{"compound": "Cd2SnGeO6", "space_group": "R3", "system": "+2.4% biaxial strain in the (0001) plane", "method": "DFT (LDA)", "electron effective mass m* [m0]": 0.12}
{"compound": "ordered KCl0.75Br0.25", "space_group": "Pmmm", "method": "DFT-PBE", "electron effective mass m* [m0]": 0.37}
{"compound": "In3Al2GaSe4Te2", "system": "two-dimensional (2D) nanosheet, εxx = +3%, other strain components zero, x ∥ shortest lattice vector", "method": "DFT-PBEsol", "electron effective mass m* [m0]": 0.20}
{"compound": "BaMgMoWO8", "space_group": "I-4", "method": "DFT-r2SCAN", "electron effective mass m* [m0]": 1.73}
{"compound": "Ga4Al2P3Sb3", "space_group": "P-4m2", "system": "uniaxial strain ε = +2.4% along [110]", "method": "GLLB-SC", "electron effective mass m* [m0]": 0.08}
{"compound": "BaSrHf2O6", "space_group": "P4/mmm", "method": "DFT-PBE", "electron effective mass m* [m0]": 0.47}
{"compound": "TaSbO5", "space_group": "I4mm", "method": "LDA+U", "electron effective mass m* [m0]": 0.89}
{"compound": "NaSi", "space_group": "C2/c", "system": "+0.8% biaxial strain in the (001) plane", "method": "DFT-PBE", "electron effective mass m* [m0]": 0.30}
{"compound": "lead zirconium hafnium oxide Pb2ZrHfO6", "space_group": "Pm", "method": "DFT (LDA)", "remark": "doubtful", "electron effective mass m* [m0]": 0.33}
{"compound": "RbBF4", "space_group": "P4/mbm", "method": "DFT-PBE", "electron effective mass m* [m0]": 0.53}
{"compound": "AgBiO2", "space_group": "R-3m", "method": "PBE+D3(BJ)", "electron effective mass m* [m0]": 0.43}
{"compound": "AsSbSe3", "space_group": "R3m", "method": "DFT-r2SCAN", "electron effective mass m* [m0]": 0.18}